MACE-MPA-0+D3(BJ) (machine-learned potential) run on In3Ga4P6As (R3m, no. 160) finished: average volume per atom = 23 A^3/atom
DFT-PBEsol run on HgBe7S5Se3 (P3m1, no. 156) finished: theoretical direct band gap = 1.174 eV
DFT (r2SCAN) run on BaCdTe2 (I-4m2, no. 119) finished: conduction-band effective mass = 0.42 m₀
hybrid DFT (HSE06) run on barium zinc oxide (BaZnO2) (Cmcm, no. 63) finished: lattice parameter along the a axis = 3.477 angstrom, lattice parameter b = 11.98 angstrom, lattice constant c = 5.977 angstrom, crystal density = 6.261 g/cc, mean nearest-neighbor separation = 2.179 angstrom
PET-OMAD-S (machine-learned potential) run on KSnH (Ama2, no. 40) finished: G_H = 9.67 GPa, polycrystalline Young's modulus (Hill) = 23.82 GPa, polycrystalline Poisson's ratio ν (Hill average) = 0.232, v_L (polycrystal) = 2.895 km/s, transverse wave speed c_T in a polycrystalline solid = 1.710 km/s, Θ_D (elastic) = 189.0 K
DFT-PBEsol run on Cs2SnS2O8 (R-3m, no. 166) finished: conduction-band effective mass = 1.15 m₀
MACE-MPA-0 (machine-learned potential) run on Ti2Mo2C3 (C2/m, no. 12) finished: average volume per atom = 11 A^3/atom
hybrid DFT (HSE06) run on VTiCN (P2/m, no. 10) finished: theoretical band gap = 0.0 eV